| compound | case | method | remark | result |
|---|---|---|---|---|
| non-crystalline SiO2 with 4.1 surface OH groups per square nanometer | reaction O-H* + Zr(NMe2)4 → O-Zr(NMe2)3* + HNMe2 (Zr(NMe2)4 = tetrakis(dimethylamido)zirconium) at a full inhibitor layer of bis(dimethylamino)dimethylsilane (bound by SiMe2(NMe2)2 + H* → SiC4H12N* + C2H7N; 2.1 per nm²), less one molecule per cell,, at a gas pressure of 10 Pa, in a 1.45 nm² simulation cell | transition-state theory on HSE06-D3(BJ)//r²SCAN+rVV10 | not checked against measurements; an upper limit; one patch of a glass that a learned potential made; the reference layer relaxed to a lower form; the slab has a lower form; with estimated vibrations | Arrhenius desorption energy E_des of the gaseous product, T = 250 °C 0.46 eV; base-10 logarithm of the product desorption rate constant in s⁻¹ at 250 °C 13.0; log10 of the reactive sticking coefficient at 250 °C 0.0 |
| β-Si3N4(0001) with mixed OH/NH termination (6.0 and 6.0 groups per nm², respectively) | reaction Ru(tmm)(CO)3 → Ru(tmm)(CO)2* + CO (Ru(tmm)(CO)3 = tricarbonyl(trimethylenemethane)ruthenium), at a gas pressure of 10 Pa, in a 1.50 nm² simulation cell | transition-state theory on optB88-vdW//r²SCAN+rVV10 | not checked against measurements; the slab has a lower form; with estimated vibrations | Arrhenius desorption energy E_des of the gaseous product, T = 250 °C 0.22 eV; base-10 logarithm of the product desorption rate constant in s⁻¹ at 250 °C 11.4 |